Substitutional lutetium on the hafnium site next to substitutional tantalum on the hafnium site in monoclinic hafnium dioxide (ground-state structure at each charge state q) was studied in r²SCAN (remark: not checked against measurements), where its lowest principal elastic dipole moment at charge 0 (positive sign: defect expands the lattice) equals -0.4 eV, its middle principal value of the elastic dipole tensor Pij at q = 0 (positive = expands the crystal) equals 1.5 eV and its largest principal value of the elastic dipole tensor in charge state 0 (positive for lattice expansion) equals 3.8 eV.
Substitutional lanthanum on the zirconium site next to the hydrogen interstitial in zircon (ZrSiO4) (ground-state structure at each charge state q) was studied in DD-r2SCAN (remark: the pair may not be bound; not checked against measurements), where its minimum eigenvalue of the elastic dipole tensor P(q = -2), electron chemical potential at the VBM (positive for a defect that expands the host) equals 27.6 eV, its P2 (principal elastic dipole components ordered P1 ≤ P2 ≤ P3, positive = expansive), q = -2, EF = E_VBM equals 30.3 eV and its maximum eigenvalue of the elastic dipole tensor Pij for q = -2 and EF = E_VBM (positive = expansive) equals 34.8 eV.
Substitutional scandium on the hafnium site next to substitutional tungsten on the hafnium site in HZO (space group Pc) (chemically ordered alloy, most stable configuration at every charge state) was studied in HSE (remark: not checked against measurements), where its minimum eigenvalue of the elastic dipole tensor P(q = +1), electron chemical potential at the VBM (positive for a defect that expands the host) equals -9.8 eV, its P2 (principal elastic dipole components ordered P1 ≤ P2 ≤ P3, positive = expansive), q = +1, EF = E_VBM equals -6.2 eV and its maximum eigenvalue of the elastic dipole tensor Pij for q = +1 and EF = E_VBM (positive = expansive) equals 0.0 eV.
Substitutional aluminum on the silicon site next to substitutional arsenic on the silicon site in low quartz (silicon dioxide) (ground-state structure at each charge state q) was studied in DD-r2SCAN (remark: the supercell may bias an open shell's anisotropy; not checked against measurements), where its minimum eigenvalue of the elastic dipole tensor P(q = +1), electron chemical potential at the VBM (positive for a defect that expands the host) equals -0.9 eV, its P2 (principal elastic dipole components ordered P1 ≤ P2 ≤ P3, positive = expansive), q = +1, EF = E_VBM equals -0.1 eV and its maximum eigenvalue of the elastic dipole tensor Pij for q = +1 and EF = E_VBM (positive = expansive) equals 2.7 eV.